Simulation summary

Calculations on cubic SnAg2Mn (Fm-3m, No. 225) with AM05 yield a magnetic moment per atom of 1.04 μ_B/atom.
Calculations on tetragonal NiPt2Co3Pd2 (I-4m2, No. 119) (under biaxial strain of -1.5% in the (100) plane) with PBEsol yield a magnetic moment per atom of 0.98 μ_B/atom.
With r2SCAN, we obtain for post-perovskite Fe2O3 (Cmcm) (-2.4% biaxial strain in the (001) plane) a magnetic moment per atom of 1.96 μ_B/atom. Experiment gives unstrained Fe2O3 (maghemite (γ)) a saturation moment per atom of 0.486 μB (0 K).
With TPSS, we obtain for TiReCo4 (F-43m) a magnetic moment per atom of 0.97 μ_B/atom.
With r2SCAN, we obtain for orthorhombic Pt2Fe3Rh2Ir (Fmmm, No. 69) (in the unit cell of IrRh2Fe3Co2) a magnetic moment per atom of 1.34 μ_B/atom.
Calculations on rhombohedral VMgBr6 (R-3, No. 148) with OFR2 yield a magnetic moment per atom of 0.12 μ_B/atom.
With HSE06, we obtain for CeAu2Si2 (I4/mmm) a magnetic moment per atom of 0.21 μ_B/atom.
With r2SCAN, we obtain for tetragonal FeRh5 (P4/mmm, No. 123) (remark: not the ground state) a magnetic moment per atom of 0.65 μ_B/atom.